First-principles data

| crystal | case | functional | remark | formation energy of the 0 charge state [eV] |
|---|---|---|---|---|
| an O vacancy near the interface of Hf0.5Zr0.5O2/SiO2 on Si(001) | 3.7 Å into the amorphous Hf0.5Zr0.5O2 from interface 3, the second interface of SiO2 with Hf0.5Zr0.5O2, at a site bonded to 2 Hf + 1 Zr, Fermi level at the VBM of Si, against O2 molecules | DFT-r2SCAN | one site in one model; not checked against measurements | 6.44 |